Simulation summary

According to HSE12s, a (100) slab of monoclinic Mo₅W₇ [No. 12] (6.7 Å thick layer) (remark: doubtful: it includes the strain energy of another functional's geometry) has a surface energy of 3.70 J/m2.
At the PBEsol level, a (100) slab of tetragonal WSnCdO₆ [No. 102] (9.7 Å thick layer) shows a surface energy of 0.85 J/m2.
According to vdW-DF2, the (001) surface of Ag2Cu3Al2 [C2/m] (6.9 Å film) (remark: doubtful: it includes the strain energy of another functional's geometry) has a surface energy of 0.61 J/m2.
At the MACE-MPA-0 (machine-learned potential) level, a (10-10) slab of beta-Cr₂N [No. 162] (12.3 Å thick layer) shows a surface energy of 2.58 J/m2.
According to PBEsol, a (101) slab of tetragonal IrCr [No. 123] (6.4 Å thick layer) (remark: doubtful) has a surface energy of 2.85 J/m2.
At the PBEsol level, the (11-20) surface of In4P3As [R3m] (6.3 Å film) shows a surface energy of 0.69 J/m2.
According to PBEsol, a (100) slab of monoclinic TiWSiGe₃ [No. 5] (10.5 Å thick layer) has a surface energy of 1.59 J/m2.
At the PBEsol level, the (110) surface of Pd8Te [I4/mmm] (11.7 Å film) shows a surface energy of 1.88 J/m2.
At the r²SCAN+D3(BJ)-ATM level, a (10-10) slab of hexagonal Pd₂RhY₃Mg₃ [No. 189] (12.6 Å thick layer) shows a surface energy of 1.33 J/m2.
At the r2SCAN level, the (100) surface of CaRh2Ge2 [P4/nmm] (8.4 Å film) shows a surface energy of 1.22 J/m2.
At the MACE-MPA-0 (machine-learned potential) level, a (001) slab of tetragonal NdSbTe [No. 129] (9.2 Å thick layer) shows a surface energy of 0.31 J/m2.
At the PET-MAD-S 1.6 (machine-learned potential) level, a (100) slab of tetragonal V₂TiN [No. 129] (9.0 Å thick layer) shows a surface energy of 2.96 J/m2.